DFT results

## (0001)-oriented wurtzite Al0.67Sc0.33N between shorted (111)-oriented platinum electrodes, 8 cation planes thick, ordered alloy with zigzag chains of the rarer cation, fcc Pt strained to fit the film, abrupt single-domain model, with W in place of the metal of the electrode's first plane at its top interface, polarized away from the top interface
r2SCAN+rVV10 results
remark: not checked against measurements
shift of the top interface's electron barrier from the unmodified interface's: -1.18 eV